- tetragonal CuO in P4/mbm, tetragonal: r2SCAN+U calculated least direct gap 1.27 eV
- tetragonal Be₂LiNaAs₂ in P4/nmm, tetragonal: hybrid DFT (HSE06) calculated least direct gap 1.76 eV